Simulation summary

Formula	Case	Method	Remark	⁶⁷Zn NMR quadrupolar coupling parameter C_Q [MHz]
low-density a-InGaZnO4 model with ρ = 5.53 g·cm⁻³	Zn atom (bonded to 4 O at 1.87 to 2.04 Å), defect-free, melt-quenched sample 3	HSE06 on r²SCAN geometries	such values missed their lab check; a learned potential made the glass	29.1